Crystal  Symmetry  System  Functional  Result
NpLiCs2Cl6  Fm-3m  -  r²SCAN+rVV10  crystal binding energy relative to isolated atoms 4.00 eV atom⁻¹; calculated density 4.09 g/cc
AuSeO$_4$  #2  300 K  r²SCAN+rVV10  lattice contribution to the thermal conductivity along a within one grain of size 100 nm 2.3 W m⁻¹ K⁻¹; κ$_L$ along b in a single 100 nm grain 0.82 W m⁻¹ K⁻¹; lattice contribution to the thermal conductivity along c within one grain of size 100 nm 1.7 W m⁻¹ K⁻¹